Calculated properties

compound & space group & case & functional & remark & volume [Å³/atom] \\
\hline
TiCo$_{4}$Pt & #216 & (111) in-plane biaxial strain of -1% & GGA-PBEsol & - & 11.8 \\
Sn9Ge3Si8 & C2 & -1% uniaxial strain along [001] & BEEF-vdW & - & 27.9 \\
NbCr2Se5S & Cm & - & rev-vdW-DF2 & - & 20.1 \\
Fe$_{2}$Sb$_{3}$ & #167 & (0001) in-plane biaxial strain of -0.75% & r2SCAN+rVV10 & doubtful & 20.4 \\